First-principles data

Compound	Symmetry	System	Functional	Result
A15 AlV₃	-	-	PBE	density of states within about 0.4 eV of the Fermi level 1.397 states/eV per atom; spin polarisation near the Fermi level -11.41 %; largest spin moment on one atom 0.328 μB
HfAl	P4/mmm	Nb substituting for Hf, 12.5% Nb	LAK	density of states within about 0.4 eV of the Fermi level 0.571 states/eV per atom
S₃SeWZr	P3m1, trigonal	-	PBE	density of states within about 0.4 eV of the Fermi level 0.214 states/eV per atom
HfTiSe4	P-3m1	neutral Ti vacancy, 24-atom cell	PBE+D3(BJ)	density of states within about 0.4 eV of the Fermi level 0.402 states/eV per atom
NbS2	-	neutral S vacancy in a sheet, 36-atom cell	r²SCAN	density of states within about 0.4 eV of the Fermi level 0.506 states/eV per atom
MoW	Imma, orthorhombic	neutral antisite tungsten on the molybdenum sublattice, 36 atoms per supercell	PBE	density of states within about 0.4 eV of the Fermi level 0.560 states/eV per atom
ScRh3B	Pm-3m	neutral Sc vacancy, 40-atom cell	PBE	density of states within about 0.4 eV of the Fermi level 0.678 states/eV per atom
Fe3CoNi8	Cmmm	neutral Co-on-Fe antisite (next to 2 Co and 10 Ni), 24-atom cell	PBE	density of states within about 0.4 eV of the Fermi level 0.917 states/eV per atom; spin polarisation near the Fermi level -61.49 %; net spin moment of the cell 29.88 μB; largest spin moment on one atom 2.872 μB
WSiGe	Pmmn	Zr substituting for W (next to 6 Ge and 4 Si), 1 in 8	PBE	density of states within about 0.4 eV of the Fermi level 0.255 states/eV per atom
Ir₃O₈Ru	Cmmm, orthorhombic	bismuth incorporated on the iridium sublattice (site 2 of 2), 1 in every 6 substituted	PBE	density of states within about 0.4 eV of the Fermi level 0.527 states/eV per atom
GeHf₂	I4/mcm, tetragonal	neutral missing germanium atom, 24 atoms per supercell	revPBE	density of states within about 0.4 eV of the Fermi level 0.527 states/eV per atom
Co₃GeMo₃Si₂Sn	Pm, monoclinic	-	r2SCAN+rVV10	density of states within about 0.4 eV of the Fermi level 0.815 states/eV per atom
C₂MoSi	P3m1, trigonal	iron incorporated on the molybdenum sublattice (site 2 of 2), 1 in every 8 substituted	r²SCAN	density of states within about 0.4 eV of the Fermi level 0.367 states/eV per atom
IrZr₂	I4/mcm, tetragonal	-	PBE	density of states within about 0.4 eV of the Fermi level 1.102 states/eV per atom
AgAl₆Cu	P4/mmm, tetragonal	zinc incorporated on the copper sublattice, 1 in every 4 substituted	LDA	density of states within about 0.4 eV of the Fermi level 0.353 states/eV per atom
C15 HfV₂	Fd3̄m, cubic	tungsten incorporated on the hafnium sublattice, 12.5% W doping	LDA	density of states within about 0.4 eV of the Fermi level 1.606 states/eV per atom